Calculated properties

| compound | symmetry | theory | E_form [eV atom⁻¹] |
|---|---|---|---|
| Zn5ScCa4 | P4/mmm | DFT (r2SCAN) | -0.3 |
| Cs5AsSe4F2 | Amm2 | r2SCAN+rVV10 | -1.6 |
| YCa3 | P4/nmm | DFT (r2SCAN) | 0.0 |
| FeKP2S7 | C2 | DFT (r2SCAN) | -0.6 |